| crystal | method | remark | log10 kf(200 °C) in s⁻¹ | log10 kf(300 °C) in s⁻¹ | log10 kf(400 °C) in s⁻¹ | log10(k_rev/s⁻¹) at 300 °C, per site at unit coverages |
|---|---|---|---|---|---|---|
| AlCl2* dissociation to AlCl* + Cl* on the IrAl(110) surface exposing both Al and Ir | harmonic transition-state theory on rev-vdW-DF2 | this method missed its lab check on barriers | 9.7 | 10.2 | 10.5 | 11.0 |